Simulation summary

Task: estimate the MACE-MPA-0+D3(BJ) (machine-learned potential) result for C7H8O2Te (P-1) (at 4 GPa).
Answer: wavenumber of the lowest-lying optical phonon at the Brillouin zone centre (negative if imaginary) 40.21 cm-1

Q: What does HSEsol give for HfZr₃Pb₂As₂ (#156)?
A: The electronic density of states near the Fermi level (within about 0.2 eV) is 0.624 states/eV per atom.

Task: estimate the DFT-r2SCAN result for La₂Ag₃Pd (#25).
Answer: ΔE_f -0.43 eV atom⁻¹

Q: What does DFT-r2SCAN give for CaGaSbS (#160)?
A: The electron band mass is 0.08 m0.